DFT results

rev-vdW-DF2 predicts that the reaction I2* → 2 I* on Si-terminated tetragonal WSi2(112) (remark: not checked against measurements) has a reaction energy (each species adsorbed separately) of -2.02 eV.